Computed values

At the RPBE level, Sn2Sb2Se5 in Cm, #8 shows a calculated band gap of 0.0 eV.

According to HSE06@PBE, tetragonal sodium metaniobate in P4/mbm, #127 (ε_biax = +2% in the (110) plane, all other strains zero) has a calculated band gap of 3.4 eV. In experiments on unstrained NaNbO3 (Pbcm), the band gap is 3.4 eV (photoconductivity).

According to HSE06@PBE, MgCdZn4O6 in P2/m (-1.6% biaxial strain in the (001) plane) has a calculated band gap of 2.5 eV.

At the DFT (r2SCAN) level, TiBiFe2O6 in R3 (+3% biaxial strain in the (0001) plane) shows a calculated band gap of 0.0 eV.